Na2PbNpS4 (P2/m, #10) by DFT-HSE06 -> computed least direct gap 1.84 eV
C4H4O2N2 (P21/c, #14) by r²SCAN+rVV10 -> computed least direct gap 2.13 eV
Th2N3H (P3m1, #156) by DFT-HSE06 -> computed least direct gap 2.52 eV, computed band gap with spin-orbit coupling 2.39 eV, computed least direct gap with spin-orbit coupling 2.39 eV
Tl3Bi3PaSe8 (R-3m, #166) by DFT-HSE06 -> computed least direct gap 1.05 eV
CsIn3O5 (Pnma, #62) by DFT-HSE06 -> computed least direct gap 3.12 eV, computed band gap with spin-orbit coupling 3.07 eV
Fr2KNbTe4 (I-42m) by DFT-HSE06 -> computed least direct gap 1.85 eV, computed band gap with spin-orbit coupling 1.69 eV, computed least direct gap with spin-orbit coupling 1.69 eV
CaNi2(PO4)2 (R-3) by DFT-HSE06 -> computed least direct gap 5.62 eV
Rb2OsCl5F (I4mm, #107) by r²SCAN+rVV10 -> computed least direct gap 0.66 eV, computed band gap with spin-orbit coupling 0.37 eV